Formula & Symmetry & Case & Theory & Remark & Result \\
\hline
Pd4Ag5 & C2/m & - & MS0 & doubtful: it includes the strain energy of another functional's geometry & E_f 0.0 eV per atom \\
Fe3Co3Pt2 & Fmmm & - & PBEsol & without LO-TO splitting & highest phonon wavenumber at q = 0 (without LO–TO splitting) 293 cm⁻¹ \\
Sc2Rh4SnGe & P4/nmm & - & HSE06 & - & E_f -1.1 eV per atom \\
Ag4NiIn3 & P2/m & +3% biaxial strain in the (100) plane, other dimensions held & PBEsol & - & density of electronic states g(E) within roughly 0.2 eV on either side of the Fermi level 0.353 states/eV per atom; E_strained − E_unstrained 18.32 meV atom⁻¹; mean in-plane stress σ∥ (positive = tensile) 5.020 GPa \\
NiCoSi & P4/nmm & - & PBEsol & - & atomic volume 11 Å^3/atom \\
Ba2SrSb2 & P-3m1, trigonal & - & RPA@r2SCAN & doubtful: it includes the strain energy of another functional's geometry & E_f -1.2 eV per atom \\
AuPd2CuSn2 & P3m1, trigonal & uniaxial strain ∥ [1-100]: +1%, transverse dimensions constant & WC & - & density of electronic states g(E) within roughly 0.2 eV on either side of the Fermi level 0.342 states/eV per atom \\
TaTiRu2 & P4/mmm & - & LDA (VWN) & - & calculated band gap 0.0 eV \\
ordered GaTe0.5S0.5 & P4/mmm, tetragonal & - & optB88-vdW & - & atomic volume 23 Å^3/atom \\
Cr2FeCo9N3 & P-3m1, trigonal & - & SevenNet-l3i5 (machine-learned potential) & without LO-TO splitting & highest phonon wavenumber at q = 0 (without LO–TO splitting) 564 cm⁻¹ \\
Mg5VO6 & C2/m, monoclinic & - & PET-OMat-S (machine-learned potential) & - & atomic volume 10 Å^3/atom \\
NbTiPt6 & P4/mmm, tetragonal & - & r²SCAN & - & density of electronic states g(E) within roughly 0.2 eV on either side of the Fermi level 1.019 states/eV per atom \\
BaB2HfO6 & R-3, rhombohedral & - & mBEEF & - & effective mass of electrons 1.21 m₀ \\
C4H9NO4Se & Pc & at 3 GPa & r2SCAN+D3(BJ)-ATM & - & effective mass of electrons 2.00 m₀ \\
Sn6SiC & P3m1, trigonal & - & PET-MAD-S 1.6 (machine-learned potential) & without LO-TO splitting & highest phonon wavenumber at q = 0 (without LO–TO splitting) 544 cm⁻¹ \\
ordered Mg0.5Hg0.5S & Pmc2_1, orthorhombic & - & HSE06 & - & unit-cell parameter a 4.117 Å; b lattice parameter 7.060 Å; cell length c 6.680 Å; crystal density 4.943 g cm⁻³; mean NN distance 2.479 Å \\